Si(100)-(2×1) with every dimer capped by one NH2 and one H, the NH2 groups aligned on one side of the row, surface Si atom (bonded to H and 2 Si, and to C of the adsorbate; 1.6 Å below the adsorbate-free surface's top heavy atom) beside reacted acetylacetone (enol) (inserted into a surface Si-Si bond), adsorbate coverage of 0.85 per nm² by HSE06 ΔSCF on r²SCAN+rVV10 geometries (remark: other products may be lower) → E_B(Si 2p3/2) (adsorbate-free surface E_vac = 0, calibrated to one experimental line) 103.90 eV, ΔE_B(Si 2p3/2) relative to the substrate line 0.54 eV